Crystal	Space group	Method	Remark	Formation energy from the elements [eV/atom]	lab value
CoPtAl2	#44	MACE-MPA-0 (machine-learned potential)	-	-0.8	-
W2GeSi3	I41md	DFT-PBE	doubtful: it includes the strain energy of another functional's geometry	-0.2	-
ordered In0.6Al0.4P	#44	DFT (LDA)	doubtful: it includes the strain energy of another functional's geometry	-0.4	-
MgGa2O4	#139	DFT-r2SCAN	-	-1.5	-
HgMgSeTe	R3m	TPSS	-	-0.6	-
Zn2HgSeTe2	#119	MACE-MPA-0 (machine-learned potential)	-	-0.4	-
ordered In0.5Ga0.5N	#156	DFT-r2SCAN	doubtful: it includes the strain energy of another functional's geometry	-0.3	-
TaOS	#65	DFT-PBEsol	doubtful: it includes the strain energy of another functional's geometry	-1.7	-
YAlO3	#62	DFT-PBEsol	-	-3.4	formation enthalpy -1813.4 kJ/mol (perovskite, 298 K)
ordered CdS0.5Se0.5	#156	PET-MAD-S 1.6 (machine-learned potential)	-	-0.8	-
V2Te3	#148	DFT-PBE	-	-0.3	-
AgSn	P3m1	PET-OMAD-S (machine-learned potential)	-	0.1	-